Calculations on Sc6Rh5Al (Immm) with r2SCAN yield a R(450 nm) of 32 %, a R(550 nm) of 38 %, a R(633 nm) of 51 % and a R(650 nm) of 54 %.
With r2SCAN+U, we obtain for LiNi2P3O10 (P21/m) a Θ_CW of 0.39 K.